Simulation summary

Calculations on the reaction O-H* + Ru(tmm)(CO)3 → O-Ru(CO)3(tmm·H)* (Ru(tmm)(CO)3 = tricarbonyl(trimethylenemethane)ruthenium) at a full inhibitor layer of bis(dimethylamino)dimethylsilane (bound by SiMe2(NMe2)2 + H* → SiC4H12N* + C2H7N; 0.7 per nm²) on methylated amorphous SiO2 (a model of SiOCH), with 2.8 Si-CH3 and 1.4 OH per nm² (1.45 nm² cell, gas at 10 Pa) with transition-state theory on optB88-vdW//r2SCAN+rVV10 (remark: not checked against measurements; one patch of a glass that a learned potential made; the product can fall back, so it assumes a further step that takes 1 s; the slab may have a lower form; with estimated vibrations) yield a common logarithm of the net per-site reaction rate in s⁻¹ at 150 °C, competition from other reactions ignored of -16.0, a common logarithm of the net per-site reaction rate in s⁻¹ at 250 °C, competition from other reactions ignored of -15.6 and a common logarithm of the net per-site reaction rate in s⁻¹ at 350 °C, competition from other reactions ignored of -15.4.